Computed values

Formula & Symmetry & Case & Theory & Remark & Total net spin on carbon atoms [electrons] & Total net spin on iron atoms [electrons] & Total net spin on silicon atoms [electrons] \\
\hline
4H-silicon carbide & P6₃mc & Fe-for-Si substitution (Fe_Si), 4H polytype, charge state +2, S = 1, at the hexagonal Si site, approximately C_3v symmetry & PBEsol on HSE06 geometries & may be spin-contaminated & 0.00 & 1.80 & 0.20 \\